DFT results

(001)-oriented HfNbSn surface (#139), 15.2 Å thick by DFT-HSE06 (remark: doubtful: it includes the strain energy of another functional's geometry) => E_surf 1.25 J/m²
(100)-oriented CaPtZnAl2 surface (#107), 8.2 Å thick by DFT-r2SCAN => E_surf 1.22 J/m²